First-principles data

When HgMn$_5$Se$_2$Te$_4$ [P3m1] is calculated with DFT (PBEsol) (remark: doubtful), the DOS within ~0.4 eV of E$_F$ is 0.397 states/eV per atom and the spin polarization ratio near the Fermi energy is -32.50 %.

When Si$_8$C$_7$Ge [Pm] ((100) biaxial strain, ε$_∥$ = +2%, ε$_⊥$ = 0) is calculated with DFT (PBE), the DOS within ~0.4 eV of E$_F$ is 0.073 states/eV per atom, the strain energy per atom is 12.20 meV atom⁻¹ and the ⟨σ$_∥$⟩ (tension positive) is 8.169 GPa.

When TiTaC$_2$ [P2/m] is calculated with TPSS, the DOS within ~0.4 eV of E$_F$ is 0.289 states/eV per atom.

When LiFeS$_2$ [C2/m] (+1.5% (001) biaxial strain) is calculated with DFT (PBEsol) (remark: doubtful), the DOS within ~0.4 eV of E$_F$ is 0.720 states/eV per atom.

We ran DFT (PBEsol) on HfZr2TiSe8 [R3m] and found that its DOS within ~0.4 eV of E$_F$ is 0.430 states/eV per atom.

We ran DFT (PBEsol) on Pt$_3$Ni$_5$Si$_4$ [P3m1] (+1.5% (10$\bar{1}$0) biaxial strain) and found that its DOS within ~0.4 eV of E$_F$ is 0.416 states/eV per atom, its strain energy per atom is 2.939 meV atom⁻¹ and its ⟨σ$_∥$⟩ (tension positive) is 2.775 GPa.

When SiSe$_2$ [Pa$\bar{3}$] (same cell size and shape as SiS$_2$) is calculated with WC, the DOS within ~0.4 eV of E$_F$ is 0.265 states/eV per atom.

We ran SCAN on SnPbGeSi [Pmm2] (-3% (001) biaxial strain) and found that its DOS within ~0.4 eV of E$_F$ is 0.086 states/eV per atom.